Task: estimate the r2SCAN+rVV10 result for Rb2SiCl6 (space group Fm-3m).
Answer: energy of formation -1.86 eV/atom

Task: estimate the HSEsol result for cubic BiRb3Se3 (space group #198).
Answer: volume 36.9 Å³/atom

Q: What does PBE give for tetragonal Sn3La5 (space group #140) (spin-unpolarized)?
A: The volume is 32.7 Å³/atom.

Task: estimate the HSE06 result for tetragonal CALYO (space group #107).
Answer: computed least direct gap 5.75 eV